Q: What does r²SCAN give for B incorporated on the C sublattice (next to 3 Mo and 3 Ta) in Ta3MoC2 (P3m1) (1 in 8)?
A: The mean density of states in a window of roughly ±0.4 eV centred on E_F is 0.309 states/eV per atom.

Task: estimate the r²SCAN result for Lu substituting for Nb in Nb3Ir (Pm-3n) (8.33% Lu).
Answer: mean density of states in a window of roughly ±0.4 eV centred on E_F 0.623 states/eV per atom

Q: What does HSE12s give for Pd3Te4 (Fd-3m)?
A: The mean density of states in a window of roughly ±0.4 eV centred on E_F is 0.449 states/eV per atom.

Task: estimate the r2SCAN+SOC result for Lu4Ru7Ge6 (Im-3m).
Answer: mean density of states in a window of roughly ±0.4 eV centred on E_F 0.714 states/eV per atom